DFT results

r²SCAN+rVV10 gives orthorhombic SnIBr [No. 62] a volume of 37.2 Å³ per atom.
r²SCAN+rVV10 gives cubic Cs$_{2}$MnPdF$_{6}$ [No. 225] a density of 5.62 g/cm³, an energy above competing phases of 129 meV/atom and a cohesive energy of 4.11 eV/atom.
GGA-PBE predicts that monoclinic Sr$_{2}$Ru$_{3}$O$_{10}$ [No. 12] has a volume of 13.8 Å³ per atom.
r²SCAN+U predicts that rhombohedral Li$_{3}$Ni$_{4}$F$_{18}$ [No. 146] has a volume of 10.5 Å³ per atom.
r²SCAN+rVV10 gives tetragonal KLi$_{2}$EuTe$_{4}$ [No. 107] a bulk modulus of 30 GPa.
r²SCAN gives orthorhombic K$_{2}$InBi [No. 73] a density of 4.19 g/cm³ and a cohesive energy of 1.98 eV/atom.
HSE gives rhombohedral Lu$_{2}$ZnZrO$_{6}$ [No. 146] a volume of 12.7 Å³ per atom.
r²SCAN+rVV10 gives rhombohedral Ca$_{7}$Bi$_{2}$S$_{10}$ [No. 166] a density of 3.75 g/cm³, an energy above competing phases of 14 meV/atom and a cohesive energy of 4.64 eV/atom.
r²SCAN gives CsCl-type EuCd a shear modulus of 21.2 GPa and a Young's modulus of 53 GPa.
HSE gives monoclinic RbAuI$_{3}$ [No. 12] a calculated least direct gap of 0.95 eV.
r²SCAN gives perovskite KMgF$_{3}$ a density of 3.17 g/cm³, an energy above competing phases of -32 meV/atom and a cohesive energy of 4.62 eV/atom. Experimentally, KMgF3 (Pm-3m) has a density of 3.15 g/cm³ (perovskite, single crystal, 293 K, bulk density).
r²SCAN predicts that orthorhombic Re$_{2}$Rh [No. 63] has a net magnetic moment of 0.00 μB per atom.
r²SCAN gives triclinic PtBrCl [No. 2] an electronic permittivity by r2SCAN of 5.16.
spin-polarised G0W0@r²SCAN (with PBEsol+U's spin-orbit coupling added) gives cubic SrMnO$_{3}$ (start: r²SCAN) a band gap by G0W0 from r2SCAN with spin-orbit coupling of 2.14 eV, a splitting of the conduction edge between the spins by G0W0 from r2SCAN with spin-orbit coupling of 0.00 eV and a margin from the conduction edge up to the lowest empty d level by G0W0 from r2SCAN with spin-orbit coupling of 0.00 eV.
GGA-PBE predicts that YHg2 [P6/mmm] has a formation energy of -0.43 eV per atom.
HSE predicts that costibite CoSbS has a calculated band gap of 0.59 eV. In experiments on CoSbS (pararammelsbergite type, Pbca), the band gap is 0.5 eV (thermal gap, from data above 600 K, resistivity vs temperature).